## Pb2MnO3 (Immm)
HSE06 results
remark: not the ground state
net moment: 0.62 μB/atom

## Hf₃MoCN₃ (Pm3̄m, no. 221)
r2SCAN results
net moment: 0.24 μB/atom

## LaCo₂Ge₂ (I4/mmm, no. 139), with the lattice vectors of LaAu₂Ge₂
mBEEF results
net moment: 0.56 μB/atom

## VPt₃ (Pm3̄m, no. 221), uniaxially strained by +3% along [001], zero transverse strain
r2SCAN+rVV10 results
net moment: 0.33 μB/atom
measured: unstrained VPt3 (Cu3Au type, Pm-3m): saturation moment per atom = 0.0253 μB (atomically ordered)

## Sr₂MnO₃ (C2/m, no. 12)
OFR2 results
net moment: 0.56 μB/atom

## Fe₂Ni₃Ag (P4/mmm, no. 123)
vdW-DF-cx results
net moment: 1.14 μB/atom

## CrMo2Rh6Pt3 (C2/m)
PBEsol results
net moment: 0.25 μB/atom

## CsVI6 (C2/m)
TASK results
net moment: 0.12 μB/atom

## EuMn₂Sb₂ (P3m1, no. 156)
PBEsol results
net moment: 1.39 μB/atom

## Nb₁₀FeCo (I4/mmm, no. 139)
PBEsol+SOC results
net moment: 0.08 μB/atom

## LaCoNiAs₂ (I4̄m2, no. 119), -1% uniaxial deformation along [001]
HSE06 results
net moment: 0.43 μB/atom

## Sc₄HfTiIn₆ (I4/mmm, no. 139)
PBEsol+SOC results
net moment: 0.01 μB/atom

## Co₃PdMn₄ (Im3̄m, no. 229)
r2SCAN results
net moment: 2.16 μB/atom

## MnCoIrSn (Pmmm, no. 47)
MS-B86bl results
remark: doubtful: it relaxed to a cell whose proportions differ from the given one's by over 8%
net moment: 1.25 μB/atom

## Heusler ScCo₂Sn, at a pressure of 20 GPa
r2SCAN results
net moment: 0.26 μB/atom
measured: ScCo2Sn (Fm-3m) at ambient pressure: saturation moment per atom = 0.255 μB (at 4.2 or 5 K)

## Ti₃Ni₂Ga (P4/mmm, no. 123), with the lattice vectors of Sc₃Ni₂Ga
vdW-DF-cx results
net moment: 0.28 μB/atom